Computed values

V_Mg in ordered Mg0.5Cd0.5Te (P3m1) (growth conditions most conducive to defect formation) was studied in r²SCAN+rVV10 with HSE06 band edges, where its formation energy (EF = Eg/2) equals 1.33 eV.
Si_N in ZnCN2 (I-42d) (μi fixed by the host's decomposition phases) was studied in r²SCAN with HSE06 band edges (remark: further charges may be stable), where its formation energy (EF = Eg/2) equals 6.65 eV.